Computed values

r2SCAN ΔSCF predicts that a Si atom (bonded to 3 O at 1.65 to 1.70 Å and 2 W at 2.61 to 3.08 Å; 1.1 Å from the defect's centre; 2.4 Å into the amorphous SiO2 from the electrode's outer plane) at an O vacancy (1.7 Å into the amorphous SiO2 from the electrode's outer plane) in a stack of amorphous SiO2 sandwiched between W(110) electrodes with 1.8 additional O atoms/nm² (remark: atoms' shifts narrowly missed their lab check; one small model of the interface; the stack has a lower, rebuilt form; the oxide's binding energies are probably too high) has a Fermi-level-referenced Si 2p binding energy (calibrated with one measured line) of 101.84 eV.